Compound; Space group; Method; Result
BaPtBi; P-6m2, No. 187; PBEsol; "volumetric mass density 9.92 g/cm3; energy above the convex hull of competing phases 26 meV/atom; D(EF) 0.68 per eV per atom"
ordered Hg0.8Zn0.2Se; R3m, No. 160; r2SCAN+rVV10; "volumetric mass density 7.59 g/cm3; energy above the convex hull of competing phases 40 meV/atom; cohesive energy 2.14 eV/atom"